Computed values

With harmonic transition-state theory on r2SCAN+rVV10//rev-vdW-DF2, we obtain for the surface reaction CH3CH_ads → CH3C_ads + H_ads on single-crystal Mo(321) (remark: the same calculation in rev-vdW-DF2 missed its lab check on barriers) a lg(k_fwd/s⁻¹) at 200 °C of 10.5, a lg(k_fwd/s⁻¹) at 300 °C of 10.9, a lg(k_fwd/s⁻¹) at 400 °C of 11.2 and a log10 of the reverse reaction rate per site in s⁻¹ at unit coverages and 300 °C of 2.9.
Calculations on ligand exchange between [Hf(OH)6]²⁻ and H2O2 in water (yielding [Hf(O2)(OH)4(H2O)]²⁻ + H2O) (ligand, in any protonation state: peroxide) with ωB97M-V/C-PCM//B3LYP-D4 with no outer waters (remark: not checked against measurements, and ωB97M-V/SMD's mean absolute error on binding constants is 8.1 log units) yield a base-10 logarithm of the equilibrium constant at 25 °C of 0.9.
Calculations on the gas-phase reaction TeMe(OMe) → TeMe + OMe with ωB97M-V//PBE0-D3(BJ) (remark: not checked against measurements; spin-orbit coupling is treated only roughly) yield a bond dissociation enthalpy, ΔH_298 of 201.3 kJ/mol, a ΔrG (298 K, 1 bar) of 158 kJ/mol, a ΔrG (500 K, 1 bar) of 127 kJ/mol and a ΔrG (700 K, 1 bar) of 96 kJ/mol.
Calculations on wurtzite Al0.67Sc0.33N with Zn on 8.33% of the cation sites and O on 8.33% of the anion sites (stress-free, one quasi-random Al28Sc16Zn4N44O4 cell) with DFT-HSE06 (remark: the same calculation in r2SCAN+rVV10 missed its lab check) yield a kt² of 25.6 %.
Calculations on an O atom (bonded to 2 In, 1 Ga and 1 Zn at 1.89 to 2.32 Å) in amorphous In-Ga-Zn oxide (In:Ga:Zn = 4:2:3) (defect-free, quenched sample 3) with HSE06 on r2SCAN geometries (remark: such values missed their lab check; a learned potential made the glass; the sign means little, as η is near 1) yield an electric quadrupole coupling constant C_Q of the O-17 nucleus of -2.32 MHz.
With LC-ωPBE-D3(BJ)/SMD//B3LYP-D4 with no outer waters and a literature proton hydration energy, we obtain for the aqueous equilibrium [CeF4(H2O)2]⁻ ⇌ [CeF4(OH)(H2O)]²⁻ + H⁺ (remark: the same calculation in ωB97M-V/SMD missed its lab check; the method's mean absolute error on like measurements is 4.1 log units) a −log₁₀ Ka (T = 25 °C) of 17.9.
With r2SCAN on r2SCAN+rVV10 geometries, we obtain for a surface Al atom (bonded to 6 Ru and Al, and to O of the adsorbate; 0.2 Å above the adsorbate-free surface's top heavy atom) beside reacted RuO4 (split into O2Ru (on Al and Ru) and 2 × O (on Al and Ru)) on clean (110) surface of RuAl (coverage = 1.00/nm2) (remark: other products may be lower) a Bader charge on Al in the ground state of 1.89 e and an atoms-in-molecules (AIM) charge on Al with the core vacancy present and its charge counted of 0.87 e.
Calculations on gas-phase H2O⁺ formation via e⁻ + Fe(CO)4(OH2) → Fe(CO)4 + H2O⁺ + 2e⁻ with B2GP-PLYP-D3(BJ)//ωB97X-D3(BJ) (remark: not checked against measurements; the double hybrid and the other functionals disagree; a ground state's spin is unsure; spin-contaminated) yield a thermochemical threshold at 0 K of 14.01 eV.
With DFT-r2SCAN, we obtain for a complex of Si on the Ga site and H in an interstitial position in GaN (ground-state structure at each charge state q) (remark: not checked against measurements) a relaxation volume in charge state 0 of -2.5 Å3, a dE_f/dε for biaxial strain in the (001) plane, tension positive, q = 0 of 79 meV/%, a minimum ∂E_form/∂ε over orientations, uniaxial tension along [100] with lateral relaxation, charge state 0 of 9 meV/% and a maximum ∂E_form/∂ε over orientations, uniaxial tension along [100] with lateral relaxation, charge state 0 of 35 meV/%.
With r2SCAN+rVV10//rev-vdW-DF2, we obtain for the reaction Ir(chd)* → Ir* + chd* on Ir(111) (chd: 1,3-cyclohexadiene) (remark: the same calculation in rev-vdW-DF2 missed its lab check; DFT didn't follow the whole path) a reaction barrier measured from the adsorbed reactant of 1.05 eV.
Calculations on polar orthorhombic (Pca21) ZrO2 with Sc on 6.25% of the cation sites and compensating vacancies on 1.56% of the O sites ((001) thin film, in-plane biaxial strain +3%, one Zr30Sc2O63 quasirandom supercell, homogeneous ferroelectric switching with the path passing through the tetragonal polymorph) with DFT-PBEsol (remark: not checked against measurements; the tetragonal structure is no minimum here, so the path may pass by others) yield an E_reversed − E_initial (dopants fixed in place) of 5.2 meV per formula unit and a switched charge density along c divided by two (Ps) of 38.6 μC cm⁻².
Calculations on the gas-phase reaction CH3CH(OH)CH2NCH2 → CH3CHCHNCH2 + H2O with PBE0-D3(BJ) (remark: not checked against measurements) yield a reaction enthalpy ΔrH at T = 298 K of 44.0 kJ/mol and a reaction entropy at 298 K and 1 bar of 155 J/(mol K).
With optB88-vdW//rev-vdW-DF2, we obtain for AlH(CH3)Br adsorbate on Al3Ta(110), Al-terminated (remark: the same calculation in rev-vdW-DF2 missed its lab check) an adsorbate binding energy (negative = attractive) of -2.02 eV and a formation energy ΔEf with respect to solid aluminum and gaseous HBr, CH4 and H2 of -2.25 eV.
Calculations on an O vacancy with added 2 H near the interface of amorphous Al2O3 on amorphous SiO2 (0.6 Å into the amorphous Al2O3 from interface 1) with DFT-HSE06 (remark: one site in one model) yield an integrated spin density in charge state +1 of 1 Bohr magnetons and a peak single-atom spin from Hirshfeld population analysis, on Al, in the +1 charge state of 0.39 Bohr magnetons.
With HSE06 on r2SCAN geometries, we obtain for an O atom (bonded to 1 In, 1 Ga and 1 Zn; to 1 In, 1 Ga and 2 Zn without the defect; 2.98 Å from the defect) at an O vacancy (charge +2; the missing O was bonded to 1 In, 1 Ga and 1 Zn; nearest metals In at 2.1 Å, Zn at 2.2 Å, Ga at 2.4 Å, Zn at 2.9 Å and Zn at 3.0 Å) in InGaZnO4 with an amorphous structure (remark: such values missed their lab check; a learned potential made the glass) an electric quadrupole coupling constant C_Q of the O-17 nucleus of 5.27 MHz.
Calculations on a Zn atom (bonded to 4 O; 3.59 Å from the defect) at an O vacancy holding two H (charge +2; as one H on metal and a hydroxyl; the missing O was bonded to 1 Ga and 3 Zn; nearest metals Ga at 1.9 Å, Zn at 1.9 Å, Zn at 2.1 Å, Zn at 2.8 Å and Zn at 3.3 Å) in amorphous Ga-Zn-O with Ga:Zn = 1:2 with LAK on r2SCAN geometries (remark: such values missed their lab check; a learned potential made the glass) yield a ⁶⁷Zn C_Q of 28.1 MHz.
Calculations on gaseous SiF3(OAc)⁻ (doublet, anion of: (acetato)trifluorosilane) with ωB97X-D3(BJ) yield a shortest distance from the central silicon atom to a ligand fluorine atom of 1.628 Å, a maximum centre-to-ligand Si–F distance of 1.655 Å, a shortest distance from the central silicon atom to a ligand oxygen atom of 1.717 Å, a maximum centre-to-ligand Si–O distance of 1.806 Å, a minimum bond angle θ(F–Si–F) of 93 ° and a θ_max(F–Si–F) of 110 °.
With PBEsol ΔSCF on r2SCAN geometries, we obtain for a complex of F on the O site and H in an interstitial position in monoclinic ZrO2 (charge 0, on the O site with 3 Zr at 2.05 to 2.16 Å, atom: Zr with 1 H at 2.01 Å, 6 O at 2.10 to 2.26 Å and 1 F at 2.20 Å, 2.0 Å from the defect) (remark: such values missed their lab check, which had only other elements) a ΔBE(Zr 3d) vs. defect-free bulk of -0.09 eV.
With r2SCAN+rVV10, we obtain for rutile TiO2 with 1 Al for Ti and 1 Ta for Ti in 8 formula units (lowest arrangement found, (101) film clamped to the lattice of MoO2, space group P1) (remark: not checked against measurements; for one orientation of the dopants) a maximum oxygen offset with respect to its site in the ideal structure of 0.11 Å.
Calculations on an In atom (neighbours O at 2.12, 2.12, 2.15, 2.30, 2.33 and 2.42 Å; nearest metal In at 3.18 Å; 2.7 Å from the defect) at interstitial H (charge +1; as a hydroxyl; nearest metals In at 2.6 Å, Zn at 2.6 Å, In at 2.7 Å, In at 2.8 Å and Ga at 3.2 Å) in In-Ga-Zn oxide (amorphous, 4:1:1 metal atomic ratio) with DFT-r2SCAN (remark: such values missed their lab check, which had only other elements; a learned potential made the glass) yield a C_Q(¹¹⁵In) of -233 MHz and a quadrupolar asymmetry of 0.72.
With DFT-r2SCAN, we obtain for slip by 1/2[1-10] on the (111) plane in GaSb in F-43m (shuffle plane, 3% tension along the slip-plane normal, work done against that constant stress included) (remark: not checked against measurements) an unstable stacking energy, atoms relaxed laterally as well as along the fault normal of 964 mJ/m² and a normalized displacement at the GSFE curve maximum, with sideways relaxation also allowed of 0.5.
Calculations on the reaction Ru(tmm)(CO)3 → Ru(tmm)(CO)2* + CO (Ru(tmm)(CO)3 = tricarbonyl(trimethylenemethane)ruthenium) at a full inhibitor layer of (dimethylamino)trimethylsilane (bound by SiMe3(NMe2) + H* → SiC3H9* + C2H7N; 0.7 per nm²) on methyl-terminated amorphous SiO2 with residual OH (2.8 Si-CH3 and 1.4 OH per nm²), a model of SiOCH (surface cell area 1.45 nm²) with optB88-vdW//r2SCAN+rVV10 (remark: not checked against measurements; one patch of a glass that a learned potential made; the slab may have a lower form) yield a ΔE‡ relative to the separated reactants of 1.09 eV, a barrier height measured from the adsorbed state of 1.82 eV, a shift of the transition-state energy by the inhibitor, inhibited less uninhibited surface, each at its best site of 0.14 eV, a ΔE, separated reactants → adsorbed products of 0.87 eV and a net reaction energy with reactants and products at infinite separation of 1.18 eV.
Calculations on the gas-phase dissociative electron attachment e⁻ + RhMeF → RhMe⁻ + F with B2GP-PLYP-D3(BJ)//ωB97X-D3(BJ) (remark: not checked against measurements; spin-contaminated) yield a thermochemical threshold at 0 K of 3.10 eV.
Calculations on the hcp Ru(0001) / 4 atomic planes of bcc Ta(110) / fcc Rh(111) junction (bottom/middle/top, surface cell ratio 11:9:11, ε_max = 0.3%, in-plane rotation of close-packed rows between adjacent crystals 5° (lower interface), 5° (upper interface)) with DFT-r2SCAN (remark: an idealized interface) yield a Bader charge per area on the lower Ru (positive = electron loss) of -5.3 e/nm², a net Bader charge per unit area of the Ta of 11.6 e/nm² and a σ_Bader(Rh, top) of -6.4 e/nm².